First-principles data

B at the coincidence interface of Mo(110) with N-terminated WC-type TaN(0001), one solute atom per 1.05 nm², matched at 15:14 surface cells, rotated by 0.4°, TaN strained by 1.4% and -0.7% by DFT-r2SCAN (remark: not checked against measurements; an idealized interface, with no sites tried inside the TaN; the fracture surfaces are metastable) -> surface segregation energy of an interstitial solute from bulk Mo onto the TaN fracture surface (< 0 when bound) -3.41 eV